Simulation summary

At the HSE12s level, the (11-20) face of BaSrPtGe (R3m) (6.6 Å thick) shows an electronic DOS in a window of about ±0.2 eV centered on the Fermi energy of 0.855 states/eV per atom.
At the r2SCAN-L level, Cu2SnS3 (Imm2) shows an electronic DOS in a window of about ±0.2 eV centered on the Fermi energy of 0.055 states/eV per atom.
According to hybrid DFT (HSE06), the (100) face of SrInP (P4/nmm) (8.6 Å thick) has an electronic DOS in a window of about ±0.2 eV centered on the Fermi energy of 0.218 states/eV per atom.
According to DFT (r2SCAN), Cr4N (Fdd2) has an electronic DOS in a window of about ±0.2 eV centered on the Fermi energy of 0.957 states/eV per atom.
According to DFT (r2SCAN), the (001) face of NaCl-type NpN (4.8 Å thick) has an electronic DOS in a window of about ±0.2 eV centered on the Fermi energy of 1.260 states/eV per atom, a spin polarisation in the vicinity of the Fermi level of 94.11 % and a largest single-site spin moment (m_max) of 3.706 Bohr magnetons.
According to DFT (r2SCAN), the (10-10) face of La6InSn2 (P-62m) (15.0 Å thick) has an electronic DOS in a window of about ±0.2 eV centered on the Fermi energy of 1.417 states/eV per atom.
At the r2SCAN+D3(BJ)-ATM level, LaYPt2 (Amm2) shows an electronic DOS in a window of about ±0.2 eV centered on the Fermi energy of 0.646 states/eV per atom and an average band velocity magnitude at E_F of 4.929 10⁵ m/s.
According to hybrid DFT (HSE06), the (101) face of TaCo8 (I4/mmm) (9.6 Å thick) has an electronic DOS in a window of about ±0.2 eV centered on the Fermi energy of 0.188 states/eV per atom, a spin polarisation in the vicinity of the Fermi level of 15.35 % and a largest single-site spin moment (m_max) of 2.204 Bohr magnetons.
At the DFT (PBEsol) level, a (110) thin film of ScAuAg (thickness ≈ 7 Å, Pd substituted for the outermost Ag) (remark: doubtful) shows an electronic DOS in a window of about ±0.2 eV centered on the Fermi energy of 0.600 states/eV per atom.
At the OFR2 level, the (110) face of TaPtCuZn (F-43m) (17.4 Å thick) shows an electronic DOS in a window of about ±0.2 eV centered on the Fermi energy of 0.553 states/eV per atom.
According to DFT (LDA), the (101) face of Ti5ZnSb2 (I4/mcm) (11.4 Å thick) has an electronic DOS in a window of about ±0.2 eV centered on the Fermi energy of 1.135 states/eV per atom.
At the DFT (PBEsol) level, Ta2WMo6 (C2/m) shows an electronic DOS in a window of about ±0.2 eV centered on the Fermi energy of 0.497 states/eV per atom, an arithmetic mean of the Voigt and Reuss shear moduli of 121.8 GPa, an E_Hill of 317.9 GPa, a ν_VRH of 0.304, a polycrystalline longitudinal sound velocity of 5.754 km s⁻¹ and a shear sound speed (polycrystalline) of 3.051 km s⁻¹.
According to HSEsol, the (100) face of Rh4CoNi5 (C2/m) (12.8 Å thick) (remark: doubtful: the run may have ended in a false, metastable or unconverged electronic or spin state) has an electronic DOS in a window of about ±0.2 eV centered on the Fermi energy of 0.377 states/eV per atom and a spin polarisation in the vicinity of the Fermi level of -34.65 %.
At the DFT (r2SCAN) level, the (10-10) face of Co2AlSi2 (P-3m1) (6.7 Å thick) shows an electronic DOS in a window of about ±0.2 eV centered on the Fermi energy of 0.475 states/eV per atom.
According to DFT (PBEsol), MgPd2As (Cmcm) has an electronic DOS in a window of about ±0.2 eV centered on the Fermi energy of 0.350 states/eV per atom.
According to DFT (PBEsol), the (0001) face of Pt2AuSn4 (R-3m) (9.2 Å thick) has an electronic DOS in a window of about ±0.2 eV centered on the Fermi energy of 0.614 states/eV per atom.